Calculated properties

Q: What does revPBE give for TiVGe4 in F222?
A: The E_f is -0.22 eV atom⁻¹.

Task: estimate the PET-OMAD-S (machine-learned potential) result for TiPtSi in Pnma (-0.8% biaxial strain parallel to (001)).
Answer: frequency of the lowest Γ-point optical mode (negative values denote imaginary frequencies) 80.81 cm-1